Computed values

Compound	Space group	Case	Functional	Result
ordered Mg0.5Zn0.25Hg0.25S0.25Se0.75	Pm	P = 1 GPa	HSEsol	calculated smallest direct gap 1.782 eV
C6H6Se6	P21/c	cell parameters taken from C6H6S6	r²SCANh	calculated smallest direct gap 2.498 eV
BaPb5O6	C2/m	-	HSE	calculated smallest direct gap 1.774 eV; hole mass (harmonic mean over directions) 0.716 m_e
C4Br4S3	P-1	+1.5% biaxial strain in the (010) plane	DFT-LDA	calculated smallest direct gap 1.334 eV
ordered Mg0.2Cd0.4Hg0.4Se	I-4m2	+0.8% biaxial strain parallel to (001)	r²SCAN	calculated smallest direct gap 0.511 eV
Ag2 Cl6 Li1 Sb1	R3	-	CAM-B3LYP	calculated smallest direct gap 6.908 eV
YGeTaO6	P312	-3% biaxial strain in the (0001) plane, other dimensions held	r²SCAN	calculated smallest direct gap 4.540 eV
cubic K2SnCl6	Fm-3m	-	r²SCAN	calculated smallest direct gap 2.982 eV